First-principles data

Compound	Symmetry	Case	Functional	Lattice thermal conductivity (LTC) along the highest-LTC direction, HSE06-BTE, 300 K [W/mK]	Directionally averaged lattice thermal conductivity κ_L of the isotopically pure crystal at 300 K from the HSE06 phonon BTE [W/mK]	Four-phonon scattering fraction for heat-carrying phonons at 300 K (BTE, HSE06) [%]	MFP below which phonons contribute 50% of κ_lat at 300 K (HSE06, BTE) [nm]	κ_L along a at 300 K (HSE06, BTE) [W/mK]	κ_ph,b (300 K, HSE06 BTE) [W/mK]
orthorhombic Lu2ZrO5	Cmcm, No. 63	temperature: 300	DFT-HSE06	14.19	12.08	5.1	89.5	12.87	9.09